r²SCAN+rVV10 predicts that Fe_4 supported on CH₃-passivated Si(111), every top-layer Si atom capped by a single CH₃ (remark: this method missed its lab check; reactions weren't searched for, so a lower one may exist) has a ΔE (surface-bond-breaking vs lowest-energy intact configuration) of 1.94 eV.